DFT results

α-cristobalite SiO₂(101) surface with 4.9 single silanol groups per nm², band of the wag of CH2 bonded to C and N (mixed with the twist of CH2 bonded to C and N; 2 modes per cell) at the reacting site after the step O-SiMe3* + SiH2(NEt2)2 → O-SiH2(NEt2)* + SiMe3(NEt2) (earlier: SiMe3(NMe2) binds at O-H and loses NMe2 as HNMe2), simulation cell of 1.6 nm²
functional: rev-vdW-DF2
remark: such values missed their lab check in r2SCAN+rVV10; the product may have lower forms
intensity-weighted mean harmonic frequency: 1326 cm⁻¹